KNaIn2Br8 (I-4m2) by r2SCAN+rVV10 => occupied Br 4p band centre relative to the VBM -0.91 eV
RbTl2MoBr6 (P21/c) by r2SCAN+U+rVV10 => occupied Mo 4d band centre relative to the VBM -2.72 eV, Br 4p PDOS per atom integrated over occupied states 5.4, occupied Br 4p band centre relative to the VBM -1.96 eV
KSrBiCl6 (P-31c) by r2SCAN+rVV10 => occupied Cl 3p band centre relative to the VBM -1.35 eV
AgCu2PuCl8 (P-1) by r2SCAN+U+rVV10 => occupied Pu 5f band centre relative to the VBM -1.68 eV, Cl 3p PDOS per atom integrated over occupied states 5.4, occupied Cl 3p band centre relative to the VBM -2.82 eV
Sn3Se2S2 (C2/m) by r2SCAN+rVV10 => occupied S 3p band centre relative to the VBM -2.92 eV
Bi2TeI (R-3m) by r2SCAN+rVV10 => occupied Te 5p band centre relative to the VBM -3.16 eV, I 5p PDOS per atom integrated over occupied states 5.3, occupied I 5p band centre relative to the VBM -3.34 eV
Cu2FeZr3S8 (R-3m) by r²SCAN => occupied S 3p band centre relative to the VBM -3.85 eV
RbGdTe2 (R-3m) by r2SCAN+rVV10 => occupied Te 5s band centre relative to the VBM -9.94 eV, Te 5p PDOS per atom integrated over occupied states 4.8, occupied Te 5p band centre relative to the VBM -1.56 eV
Cs2PbCdBr6 (Fm-3m) by r2SCAN+rVV10 => occupied Cd 4d band centre relative to the VBM -7.79 eV, Br 4p PDOS per atom integrated over occupied states 5.6, occupied Br 4p band centre relative to the VBM -1.81 eV
Pb4SeS3 (Cmmm) by r2SCAN+rVV10 => occupied S 3p band centre relative to the VBM -2.75 eV
RbSrUBr6 (P-31c) by r2SCAN+U => occupied Br 4p band centre relative to the VBM -3.27 eV
Rb4Tl2S5 (P-1) by r2SCAN+rVV10 => occupied S 3p band centre relative to the VBM -1.20 eV